r²SCAN predicts that Y2ScZn (space group P4mm) has a formation energy from the elements of -0.16 eV per atom. r²SCAN+U gives MgCr2O6 (space group C2/m) a formation energy from the elements of -2.04 eV per atom. r²SCAN predicts that Hf3Ti3In2 (space group Pmmm) has a formation energy from the elements of -0.17 eV per atom. r²SCAN+rVV10 gives NaSrInCl6 (space group P-31c) a formation energy from the elements of -2.07 eV per atom.